Computed values

Q: What does DFT (PBEsol) give for InAl2GaAsSb3 (Pm)?
A: The average volume per atom is 28.6 Å3/atom.